Calculated properties

Q: What does ωB97M-V//r²SCAN+rVV10 give for a neutral N atom on P's site in (2×4) mixed-dimer phase of the bare InP(001) surface (2.77 nm² surface cell) (remark: r2SCAN+rVV10 missed its lab check; includes a rearrangement of the surface)?
A: The segregation energy from the seventh atomic layer to the top atomic layer (negative if favourable) is 0.34 eV.